compound	space group	case	functional	a [angstrom]	cell parameter along the c axis [angstrom]	D_calc [g/cm^3]	average distance from each atom to its closest neighbor [angstrom]	smallest first-neighbour distance of sulfur [angstrom]	distance from sulfur to the furthest atom in its first coordination sphere [angstrom]
trigonal ordered MgS₀.₅Se₀.₅	P3m1, #156	uniaxial strain ε = -1% along [0001]	DFT-PBEsol	4.133	6.540	2.740	2.474	2.443	2.476